Crystal	Space group	Case	Method	Remark	Result
β-Si3N4	P63/m	Y on Si's site, net spin 1 μB at charge -2 and 0 μB at charge -3, in a metastable form at charge -2	HSE06 + one-dimensional multiphonon theory	one charge is never the lowest (negative U); the repulsion is overstated; such values missed their lab check badly, and real capture can be far faster	direct multiphonon electron capture cross-section at 300 K, charge state -2 1.5e-22 cm²; direct multiphonon electron capture cross-section at 450 K, charge state -2 4.9e-21 cm²; direct multiphonon rate coefficient for electron capture at T = 300 K into the defect with initial charge q = -2 2e-15 cm³/s; local Arrhenius activation energy of the electron-capture cross-section σn at about 300 K, trap charge -2 before capture 0.25 eV
rutile TiO2	P42/mnm	silver on the titanium site, total magnetic moment 0 μB for q = -1 and 1 μB for q = -2, metastable configuration at q = -2	HISS + one-dimensional multiphonon theory with HSE06 coupling	the spin is unsure; a lower electronic state was found; depends on the cell's size; depends on where the coupling is taken; such values missed their lab check badly, and real capture can be far faster	direct multiphonon electron capture cross-section at 300 K, charge state -1 1e-19 cm²
baddeleyite-type HfO2	-	phosphorus on the oxygen site, 3-fold Hf-coordinated O site, mean distance 2.08 Å, total magnetic moment 0 μB for q = +1 and 1 μB for q = 0	HISS + one-dimensional multiphonon theory with HSE06 coupling	it has rearranged away from the named sites; a lower electronic state was found; one charge is never the lowest (negative U); the carrier changes its orbital on the way; from an extrapolated curve; near or past the s-wave limit, so it only shows fast capture; such values missed their lab check badly, and real capture can be far faster	direct multiphonon electron capture cross-section at 300 K, charge state +1 1.7e-13 cm²
α-Al2O3	R-3c	interstitial Rh, net spin 0 μB at charge +3 and 1 μB at charge +2, in a metastable form at charge +2	HISS + one-dimensional multiphonon theory with HSE06 coupling	from an extrapolated curve; other routes probably dominate; such values missed their lab check badly, and real capture can be far faster	direct multiphonon electron capture cross-section at 300 K, charge state +3 1.9e-24 cm²